First-principles data

amorphous In-Ga-Zn oxide (In:Ga:Zn = 2:1:3), In atom (with a share of the trapped electrons; neighbours O at 2.08, 2.19, 2.25 and 2.64 Å; nearest metal Ga at 2.58 Å; 3.75 Å from the defect) at interstitial H (charge -1; as a hydroxyl; nearest metals Zn at 2.4 Å, Ga at 2.5 Å, Ga at 2.5 Å, Ga at 2.6 Å and Zn at 3.3 Å) | r²SCAN (remark: not checked against measurements; a learned potential made the glass; metals trap two of the electrons, and in HSE06 such forms are almost never as stable as charge +1; includes a lasting rearrangement of the glass; without the cell's charged background, about 0.2 eV higher per unit of positive charge; with the core hole its sign may differ) | initial-state In 1s binding-energy shift (relative to its element's mean in the defect-free film): 0.11 eV | initial-state In 1s binding-energy shift (relative to the same atom without the defect): 0.34 eV